PBE gives ordered YInSc₂Al₀.₅Ga₁.₅N₆ (space group #5) a formation energy of -0.9 eV/atom.

PBEsol gives Ge substituting for Al (site 2 of 4) in Al4Te2SeS (space group P3m1) (1 in 16) (remark: doubtful) a net spin moment of the cell of 0.306 μB and a largest spin moment on one atom of 0.031 μB.

SCAN predicts that Al₈C₃Ge₃ (space group #8) has a density of states within about 0.4 eV of the Fermi level of 0.155 states/eV per atom.

LDA predicts that Pt incorporated on the Ru sublattice in Ga₄CuRu (space group #47) (1 in 4) has a substitution energy of -0.9 eV.